Computed values

We ran PBEsol on ordered Ba<sub>0.5</sub>Ca<sub>0.5</sub>Si<sub>2</sub> (No. 119) and found that its DOS within ~0.2 eV of E<sub>F</sub> is 0.295 states/eV per atom, its ħω_p (directional average) is 3.383 eV, its basal-plane Drude plasma energy ħω_p is 3.684 eV, its c-axis Drude plasma frequency is 2.681 eV, its ρ × λ (directional average) is 26.18 10⁻¹⁶ Ω m² and its product of resistivity and electron mean free path in the ab plane is 22.68 10⁻¹⁶ Ω m².
We ran SCAN+rVV10 on Hg3PClI2 (Pm) and found that its formation energy from the elements is -0.40 eV per atom.
When BaAg2HfSe3S (P1) is calculated with rev-vdW-DF2, the mean atomic volume is 27.4 Å3/atom.
We ran rVV10 on Sn3S5Te (P31m) (remark: without LO-TO splitting) and found that its top zone-centre optical mode is 293 1/cm.